Calculated properties

C on Ga's site near the interface of Al2O3 on GaN(0001), 3.3 Å into the GaN from interface 1, the Ga face, (0001), of GaN against Al2O3 by HSE06 hybrid DFT (remark: one site in one model; includes a wider rearrangement of the stack; involves a charge at which the stack's own anions bond to each other; an unsure charge correction; this method missed its lab check) → (+4/+3) charge transition level above the VBM of GaN 0.56 eV, (+3/+1) charge transition level above the VBM of GaN 1.46 eV
Ga vacancy near the interface of SiO2 on polar GaN, 0.6 Å into the GaN from interface 1 (Ga-face (0001) GaN against SiO2), site bonded to 3 N + 1 O by HISS (remark: one site in one model; a metastable level in HSE06; includes a wider rearrangement of the stack; the carrier is trapped on other atoms nearby; not converged with the cell's size; the same calculation in HSE06 missed its lab check) → (+3/+2) charge transition level above the VBM of GaN 1.88 eV